First-principles data

a (001)-oriented AuPtCa4 surface in C2/c, no. 15 (5.5 Å thick film) was studied in DFT (PBEsol), where its WF equals 2.83 eV.

Within DFT (r2SCAN), Ir2FeMg in Fm-3m, no. 225 is found to have a stiffness matrix element C12 of 158.9 GPa, a stiffness matrix element C44 of 134.8 GPa, a largest local spin magnetic moment μ_spin of 3.421 μB, a μ_orb of the most magnetic element of 0.107 μB, a Poisson's ratio (Hill) of 0.281 and a polycrystalline P-wave velocity of 5.053 km s⁻¹.

Within hybrid DFT (HSE06), a (110)-oriented GaPdY2 surface in Fm-3m, no. 225 (9.9 Å thick film) is found to have a WF of 3.38 eV.

Sr replacing Ca in Ag2CaSe2 in P-3m1, no. 164 (1 out of 6) was studied in DFT (r2SCAN), where its lattice constant a equals 4.354 angstrom, its c lattice constant equals 7.148 angstrom, its ⟨d⟩ from the doped site to its 6 NNs equals 3.070 angstrom and its volume change per atom equals 1.196 %.

N replacing O in In2BaO4 in I4_1/amd, no. 141 (1 out of 16) was studied in SevenNet-0+D3(BJ) (machine-learned potential), where its substitutional energy equals 4.50 eV.

Rh substituting for Ge in L12 Ni3Ge in Pm-3m (1 in 8) was studied in DFT (r2SCAN), where its lattice constant a equals 3.539 angstrom, its ⟨d⟩ from the doped site to its 12 NNs equals 2.521 angstrom and its volume change per atom equals 0.514 %.

A neutral Co vacancy in CoRu5 in R32, no. 155 (24-atom host supercell) was studied in hybrid DFT (HSE06), where its D(E) averaged from about 0.4 eV below to about 0.4 eV above E_F equals 0.759 states/eV per atom.

Within DFT (r2SCAN), a (110)-oriented Zn2ZrSc surface in Fm-3m, no. 225 (4.7 Å thick film) (remark: doubtful) is found to have a D(E) averaged from about 0.2 eV below to about 0.2 eV above E_F of 1.289 states/eV per atom.

A neutral Au-on-La antisite (14-fold site) in AuPd2La5 in I4/mcm, no. 140 (32-atom host supercell) was studied in DFT-LDA, where its D(E) averaged from about 0.4 eV below to about 0.4 eV above E_F equals 1.164 states/eV per atom.

Within DFT (PBEsol), Cu replacing Cd in In2CdO4 in I4_1/amd, no. 141 (1 out of 4) is found to have a substitutional energy of 2.37 eV.

Within hybrid DFT (HSE06), Co2RhFe3 in P4/mmm, no. 123 is found to have a computed energy band gap of 0.00 eV.

Cd replacing Ag (site 2 of 2) in AgPtO2 in P2/m, no. 10 (1 out of 6) was studied in DFT (PBEsol) (remark: doubtful: it relaxed to a cell whose proportions differ from the given one's by over 8%), where its substitutional energy equals -0.62 eV.